DFT results

At the r²SCAN level, Te incorporated on Ge or Si sites at the boundary between the Si0.75Ge0.25 layer and the underlying Si(110) (areal density 1.19 × 10¹⁴ cm⁻²) (remark: the alloy is an ordered stand-in) shows a segregation energy from bulk Si of -0.05 eV, an energy of segregation to the interface from within Si0.75Ge0.25 of 0.01 eV and a partition energy ΔE_part (Si0.75Ge0.25 − Si) of -0.06 eV.